{"formula": "PtScLiSi", "sg": "F4̄3m, cubic", "case": "(001) biaxial strain, ε = +2%", "xc": "r²SCAN", "calculated band gap Eg [eV]": 1.26}
{"formula": "Ta₂O₃", "sg": "C2/c, monoclinic", "xc": "GGA-PBEsol", "calculated band gap Eg [eV]": 0.00}